{"compound": "otherwise H-terminated Si(001)-(2×1)", "system": "reaction SiH3* + H* → SiH2* + H2(g) (elimination from an adsorbed fragment; the group's H leaves with the other site's H, and its Si atom bonds to that site) at neighbouring atoms of two dimers in one row (Si-SiH3 and Si-H), 2.36 nm² cell", "method": "r2SCAN+rVV10", "ZPE contribution to the activation energy [eV]": -0.11, "ZPE(separated products) − ZPE(initial state) [eV]": -0.15}
{"compound": "α-cristobalite SiO2(101) with 4.9 F per nm²", "system": "etch step (*O)3SiF + HF(g) + H2O(g) → (*O)2SiF2 + *OH + H2O(g) (HF breaking the Si-O back bond, with H2O as the proton's relay), 1.63 nm² cell", "method": "r2SCAN+rVV10", "ZPE correction to the activation energy from the adsorbed state [eV]": 0.00, "zero-point energy difference, transition state minus isolated reactants [eV]": 0.17, "ZPE contribution to E_coads of both molecules before reaction [eV]": 0.17, "ΔE_ZPE (separated reactants → separated products) [eV]": 0.10}